First-principles data

With HISS, we obtain for a Si dangling bond (backed by two O and one Si) with As in place of the Si near the interface of SiO2 on Si0.75Ge0.25(110) strained to Si (1.4 Å into the amorphous SiO2 from interface 1) (remark: one site in one model; shallow levels aren't counted) a stable charge across the gap of Si0.75Ge0.25 of 0.00 e.